One Cl2 molecule in amorphous phase of Si4O5N2 (passing through a ring of 8 Si, 4 N and 4 O at one periodic cell's bottleneck, centred 1.91 Å from the nearest atom of the undisturbed structure, closest contact 2.50 Å between Cl of the gas and O of the glass) was studied in PBE0-D3(BJ) on r2SCAN+rVV10 geometries (remark: not checked against measurements; a learned potential made the glass; for the intact gas, which may also react with the glass), where its permeation activation energy EP (maximum along the most favorable pathway through the glass, measured from the free gas) equals 4.16 eV and its ETS − E_min for diffusion (TS: highest point of the easiest path through the glass, min: lowest-energy site) equals 4.28 eV. Within r2SCAN+rVV10, one Cl2 molecule in PSG with a cation fraction P/(P + Si) of 1/9 (model Si32P4O74) (passing through a ring of 8 Si, 1 P and 9 O at one periodic cell's bottleneck, centred 2.17 Å from the nearest atom of the undisturbed structure, closest contact 2.72 Å between Cl of the gas and O of the glass) (remark: not checked against measurements; the glass is a bond-switching model) is found to have a permeation activation energy EP (maximum along the most favorable pathway through the glass, measured from the free gas) of 1.13 eV, an ETS − E_min for diffusion (TS: highest point of the easiest path through the glass, min: lowest-energy site) of 1.57 eV and a zero-point energy correction to the permeation barrier of 0.04 eV. One Ar atom in porous organosilica glass (SiCOH) with Me/Si = 2/3 (simulation cell: Si27C18O45H54) (at the bottleneck of one simulation cell, centered 2.52 Å from the nearest atom of the unperturbed glass, shortest guest–host contact Ar···H 2.83 Å) was studied in r2SCAN on r2SCAN+rVV10 geometries (remark: not checked against measurements; the glass is a bond-switching model), where its permeation activation energy EP (maximum along the most favorable pathway through the glass, measured from the free gas) equals 0.01 eV and its ETS − E_min for diffusion (TS: highest point of the easiest path through the glass, min: lowest-energy site) equals 0.09 eV. One He atom in a-SiO2 after densification (single-cell bottleneck in a ring containing 8 silicon and 8 oxygen atoms, center-to-nearest-atom distance 1.91 Å in the pristine glass, closest approach 2.16 Å between He and O) was studied in r2SCAN+rVV10 (remark: not checked against measurements; the glass is a bond-switching model), where its permeation activation energy EP (maximum along the most favorable pathway through the glass, measured from the free gas) equals 0.51 eV, its ETS − E_min for diffusion (TS: highest point of the easiest path through the glass, min: lowest-energy site) equals 0.55 eV and its zero-point energy correction to the permeation barrier equals 0.06 eV. One Ar atom in amorphous phase of Si2N2O (guest in the ring of 5 Si, 4 N and 1 O forming one cell's bottleneck, centered 2.05 Å from the nearest atom of the guest-free glass, with a closest Ar–Si contact of 2.43 Å) was studied in r2SCAN+rVV10 (remark: not checked against measurements; a learned potential made the glass), where its permeation activation energy EP (maximum along the most favorable pathway through the glass, measured from the free gas) equals 4.83 eV, its ETS − E_min for diffusion (TS: highest point of the easiest path through the glass, min: lowest-energy site) equals 4.34 eV and its zero-point energy correction to the permeation barrier equals 0.04 eV. One HCl molecule in borophosphosilicate glass (Si28B6P4O75, B:P:Si = 3:2:14) (at the limiting constriction of one cell, ringed by 5 Si, 1 B, 1 P and 7 O atoms, centre 2.17 Å from the nearest atom of the unperturbed matrix, nearest contact H–O at 1.82 Å) was studied in r2SCAN on r2SCAN+rVV10 geometries (remark: not checked against measurements; the glass is a bond-switching model; for the intact gas, which may also react with the glass), where its permeation activation energy EP (maximum along the most favorable pathway through the glass, measured from the free gas) equals 1.23 eV and its ETS − E_min for diffusion (TS: highest point of the easiest path through the glass, min: lowest-energy site) equals 1.50 eV. Within r2SCAN+rVV10, one NH3 molecule in organosilicate glass (SiCOH) with 25% of the bridging O atoms replaced by CH2 (Si32C16O48H32 supercell) (in the limiting constriction of one cell, whose centre lies 1.92 Å from the nearest atom of the undistorted network, shortest contact 1.93 Å for H···H) (remark: not checked against measurements; the glass is a bond-switching model; a lower path may be missing; the top is approximate, as no saddle converged) is found to have a permeation activation energy EP (maximum along the most favorable pathway through the glass, measured from the free gas) of 0.63 eV, an ETS − E_min for diffusion (TS: highest point of the easiest path through the glass, min: lowest-energy site) of 1.14 eV and a zero-point energy correction to the permeation barrier of 0.14 eV. Within rev-vdW-DF2 on r2SCAN+rVV10 geometries, one Ne atom in amorphous phase of TiO2 (single-cell bottleneck in a ring containing 4 titanium and 4 oxygen atoms, center-to-nearest-atom distance 0.99 Å in the pristine glass, closest approach 2.19 Å between Ne and O) (remark: not checked against measurements; a learned potential made the glass; bonds of the glass change) is found to have a permeation activation energy EP (maximum along the most favorable pathway through the glass, measured from the free gas) of 2.46 eV and an ETS − E_min for diffusion (TS: highest point of the easiest path through the glass, min: lowest-energy site) of 2.15 eV.